We ran DD-PBE0 on HSE06 geometries on a nearest-neighbor $\mathrm{V_{N}}$–$\mathrm{Ca_{Al}}$ pair in AlN (charge +1, spin 1/2, about Cs symmetry, nucleus: Al with 4 N at 1.85 to 1.91 Å, 2.94 Å from the atom with the most spin, mean of 2 alike) and found that its quadrupole coupling constant C$_{Q}$(²⁷Al) is -3.94 MHz and its site spin magnetisation (Voronoi-cell integration) is 0.004 electrons.
When a Ga atom (bonded to 4 O and 1 H; to 5 O without the defect; 1.85 Å from the defect) at an O vacancy with one H 3.8 Å away (charge -1; as H on metal; the missing O was bonded to 1 In, 1 Ga and 2 Zn; the metals nearest to the vacant site are Zn at 1.6 Å, In at 1.6 Å, Zn at 2.1 Å, Zn at 2.4 Å and Ga at 2.9 Å) in amorphous phase of In-Ga-Zn-O with 1:1:4 cation stoichiometry is calculated with LAK on r2SCAN geometries (remark: such values missed their lab check; a learned potential made the glass; it may ionize in a larger cell; metals trap two of the electrons, and in HSE06 such forms are almost never as stable as charge +1), the nuclear quadrupole coupling constant C_Q of ⁷¹Ga is -18.4 MHz.
We ran HSE06-D3(BJ)//r2SCAN+rVV10 on the reaction O-H* + O-SiI3* → (O)2SiI2* + HI (later ligand exchange; following O-H* + SiI4 → O-SiI3* + HI; the grafted Si is bonded to one O of the surface) on amorphous SiO$_{2}$ with an areal OH density of 4.1 groups/nm² (slab model with a 1.45 nm² lateral cell) (remark: r2SCAN+rVV10 missed its lab check on barriers; one patch of a glass that a learned potential made) and found that its activation energy is 1.42 eV and its activation energy of the reverse reaction starting from the adsorbed products is 1.29 eV.
We ran DFT-r2SCAN on a Zn atom (bonded to 4 O; 3.52 Å from the defect) at interstitial H (charge -1; as H on metal; nearest metals Zn at 1.7 Å, In at 1.8 Å, In at 2.8 Å, In at 2.8 Å and Ga at 3.4 Å) in amorphous phase of In-Ga-Zn-O with 3:1:2 cation stoichiometry (remark: such values missed their lab check; a learned potential made the glass; usually not the lowest form at this charge) and found that its electric quadrupole interaction constant C_Q(⁶⁷Zn) is -17.3 MHz and its electric field gradient asymmetry parameter is 0.12.
We ran ωB97M-V/C-PCM//B3LYP-D4 on aqueous-phase Si–O bond cleavage by H2O in a Si(CH$_{3}$)F$_{2}$-OSiH$_{3}$ cluster model of low-k organosilicate glass (associative mechanism, in pure water, 3 extra water molecules treated explicitly) (remark: this method missed its lab check) and found that its ΔG‡ at 25 °C (maximum rise in G from the reactants or any prior minimum) is 84.9 kJ/mol and its base-10 logarithm of the per-bond Eyring rate (s⁻¹) in neat water at 25 °C is -2.1.
When the gas-phase oxidative addition Rh(CH2CHCH2)(CO) + GeH4 → RhH(CH2CHCH2)(GeH3)(CO) is calculated with CCSD(T)//ωB97X-D3(BJ) (remark: the same calculation in ωB97M-V missed its lab check on transition metals' reaction enthalpies; the bond is only partly broken in the product), the 298 K reaction enthalpy is -132.3 kJ/mol.
We ran unimolecular rate theory on CCSD(T)//PBE0-D3(BJ) on gaseous HfI3 (10 Pa in 100 Pa of N2) (remark: the same calculation in ωB97M-V missed its lab check on main-group rates) and found that its log10 of the upper limit to the total single-step unimolecular decomposition rate in s⁻¹ at 100 °C is -33.8, its log10 of the upper limit to the total single-step unimolecular decomposition rate in s⁻¹ at 200 °C is -24.0, its log10 of the upper limit to the total single-step unimolecular decomposition rate in s⁻¹ at 300 °C is -17.7 and its log10 of the upper limit to the total single-step unimolecular decomposition rate in s⁻¹ at 400 °C is -13.4.
When Li on Al's site in Ga3AlP4 [P-43m] (an ordered alloy, with the pure elements as reservoirs) is calculated with rev-vdW-DF2 with HSE06 band edges (remark: not checked against measurements), the formation energy with the Fermi level at midgap is 1.43 eV and the defect charge state q (E$_{F}$ at midgap) is -2 e.
We ran DD-RSH-CAM on Sr on Sn's site in rutile SnO2 [P42/mnm] and found that its E$_{ZPL}$ (electron capture, initial charge 0) is 2.13 eV, its relaxation energy E$_{rel}$ (electron capture, initial charge 0) is 1.33 eV, its ⟨ħω⟩ (e⁻ capture, initial q = 0) is 49 meV, its lower bound on the Huang–Rhys factor S for electron capture in charge state 0 is 27.2, its classical CC-diagram barrier to nonradiative electron trapping by a defect of charge 0 is 0.12 eV and its luminescence peak if a centre of charge 0 captures an electron radiatively is 0.80 eV.
When a Ga atom (neighbours O at 1.82, 1.85 and 1.86 Å; H at 1.65 Å; nearest metal Zn at 3.03 Å; 1.65 Å from the defect) at an O vacancy holding one H (charge +1; as H on metal; the missing O was bonded to 2 Ga and 1 Zn; nearest metals Zn at 1.9 Å, Ga at 2.0 Å, Ga at 3.1 Å, Zn at 3.3 Å and Zn at 3.5 Å) in amorphous Ga-Zn-O with Ga:Zn = 1:1 is calculated with r2SCAN ΔSCF (remark: not checked against measurements; a learned potential made the glass; without the cell's charged background, about 0.2 eV higher per unit of positive charge), the XPS chemical shift ΔE$_{b}$ of the Ga 2p level relative to its mean in the defect-free film is 0.09 eV.
When a Zn atom (bonded to 4 O at 1.86 to 2.18 Å) in amorphous In-Ga-Zn oxide (In:Ga:Zn = 10:1:1) (defect-free, quenched sample 7) is calculated with HSE06 on r2SCAN geometries (remark: such values missed their lab check; a learned potential made the glass), the electric quadrupole interaction constant C_Q(⁶⁷Zn) is 49.8 MHz.
When an ordered monolayer of the sulfonic acid C4H10O3S (R-SO3H → RSO3* + ½ H2, R = butyl) on clean RuAl(110) surface (3.99 molecules per square nanometre, with 1 in the computational cell) is calculated with rev-vdW-DF2 (remark: r2SCAN+rVV10's magnetism here may be an artefact), the number of gauche defects in the tails is 0 per cell, the mean molecule–substrate bond count is 2 per molecule and the mean molecule–substrate oxygen–ruthenium bond distance is 2.14 Å.
We ran PBE0-D3(BJ)//ωB97X-D3(BJ) on the gas-phase ligand exchange RhF6 + SiH3N(CH3)2 → Rh(N(CH3)2)F5 + SiH3F (remark: not checked against measurements) and found that its 298 K activation enthalpy along the spin-quartet route from the free reactants is -155.1 kJ/mol.
We ran HSE06 on r2SCAN geometries on an O atom (bonded to 2 In and 2 Ga at 1.92 to 2.48 Å) in amorphous In-Ga-O with In:Ga = 1:1 (pristine, quenched model 7) (remark: such values missed their lab check; a learned potential made the glass) and found that its ¹⁷O quadrupolar coupling constant C_Q is 3.52 MHz.
We ran r2SCAN+rVV10 on the reaction Zn-O + H2S → Zn-SH + H-O of one molecule with one Zn-O bond in InGaZnO$_{4}$ (amorphous) (zinc–oxygen bond of 1.92 Å taken as representative, attacked zinc with 4 O neighbours, leaving oxygen bonded to 1 Ga, 1 Zn and 1 In at 110° and 113° to the bond) (remark: this method missed its lab check on reaction energies; a learned potential made the glass; other bonds change too; the search is unsure in glasses with a metal) and found that its G(products) − G(reactants) at 25 °C with each gas at 1 bar is 1.59 eV, its G(products) − G(reactants) at 400 °C with each gas at 1 bar is 2.27 eV and its G(products) − G(reactants) at 900 °C with each gas at 1 bar is 3.13 eV.
We ran HSE06 ΔSCF on an Al atom (bonded to 5 O at 1.78 to 1.89 Å; 1.7 Å from the defect's centre; 4.2 Å into the amorphous Al2O3 from the interface at the Ga face (0001) of Al0.25Ga0.75N) at an O vacancy (charge +2; 2.7 Å into the amorphous Al2O3 from the interface at the Ga face (0001) of Al0.25Ga0.75N) in a stack of Al2O3 on Al0.25Ga0.75N(0001) (remark: atoms' shifts narrowly missed their lab check; one small model of the interface; the glass has partly ordered; the frozen core made Al's shifts 12% off in test molecules) and found that its Al 2p core-level shift (CLS) referenced to the same atom in the defect-free cell is 1.48 eV.